Calculated properties

r²SCAN run on GaCu3 [Pmmn], (001) surface finished: adsorption energy of F by r2SCAN = -0.354 eV
r2SCAN+rVV10 run on LiNbO3-type MgTiO3 [R3c] finished: shear modulus = 92 GPa, Young's modulus = 237 GPa
r²SCAN run on Hf5Sn2C3 [R-3m], (01-12) surface finished: work function = 3.69 eV
r2SCAN+rVV10 run on PaBaO3 [Pm-3m] finished: net moment = 0.00 μB per atom
the study of a defect (r2SCAN, against HSE06's band edges, with one trapped carrier's self-interaction removed) run on ordered In0.25Al0.75As [P-43m], Pd on the Al site (Pd(Al)) finished: defect's formation energy in mid-gap, under the growth that favours it = 1.97 eV
r2SCAN+rVV10, against HSE06's band edges run on ordered Mg0.75Hg0.25Te [P-43m], F interstitial (F(i)) finished: defect's donor level, below the conduction-band bottom = 1.54 eV, defect's acceptor level, above the valence-band top = 0.45 eV, defect's deepest level, from the nearer band edge = 0.45 eV
derived from HSE06, and from the study of self-trapping (r2SCAN, with the carrier's self-interaction removed), with any spin-orbit correction run on BeLi2SiO4 [I-4] finished: calculated band gap, with any spin-orbit shift, less the depth of the self-trapped hole's level = 5.66 eV
HSE run on delafossite InCuO2 finished: calculated band gap = 1.71 eV
r2SCAN+rVV10 run on Cu2ZnSnTeSe3 [P1], (01-1) surface finished: semilocal ionisation energy = 4.91 eV, semilocal electron affinity = 4.64 eV
r²SCAN run on MnCo2Ga8 [Cmmm] (remark: the magnetic order is undecided) finished: largest atomic moment = 2.91 μB, magnetisation = 0.00 T, size of the spin polarisation at Fermi level = 0.00 %, lead of parallel spins over the best other order = -2 meV per magnetic atom
r²SCAN run on Al3O3N [R-3m], (02-21) surface finished: surface energy = 2.20 J/m²
r²SCAN run on IrCr2 [Fd-3m], (331) surface, no spin finished: work function = 4.62 eV
r2SCAN+rVV10 run on fluorite CaF2, (111) surface finished: ionization potential = 8.53 eV [experiment: CaF2 (Fm-3m): ionisation energy = 11.96 eV (printed as work function, Fermi energy plus half the gap)]
r²SCAN run on Ir2Tl2O7 pyrochlore finished: volume = 12.2 Å³ per atom
r²SCAN run on Co3Y3Si7 [Amm2] finished: net moment = 0.00 μB per atom
r²SCAN run on ZnFe3 [Cmmm] finished: bulk modulus = 154 GPa